First-principles data

CsMgCd (I-42m) by hybrid DFT (HSE06) -> computed band gap Eg 0.00 eV
BaPd2P (P4/nmm) by DFT (r2SCAN) -> computed band gap Eg 0.00 eV